Computed values

Task: estimate the r2SCAN-L result for FeRhF6 (space group R-3) (remark: doubtful: it includes the strain energy of another functional's geometry).
Answer: formation energy -2.0 eV/atom

Q: What does r2SCAN meta-GGA give for CdZnO2 (space group I-42d)?
A: The formation energy is -1.4 eV/atom.

Task: estimate the DFT-LDA result for BaSr3Pd (space group Pm-3m).
Answer: formation energy -0.3 eV/atom

Task: estimate the DFT (PBEsol) result for K3NaSe4O10 (space group Pm).
Answer: formation energy -1.2 eV/atom